Calculated properties

1. CH3C(O)CHCO adsorbed on Cu(111): detailed balance with unit sticking on r2SCAN+rVV10//rev-vdW-DF2 (remark: the same calculation in rev-vdW-DF2 missed its lab check on binding energies) log10 of the desorption rate constant in s⁻¹ (200 °C) 3.9, log10 of the desorption rate constant in s⁻¹ (300 °C) 6.4, log10 of the desorption rate constant in s⁻¹ (400 °C) 8.1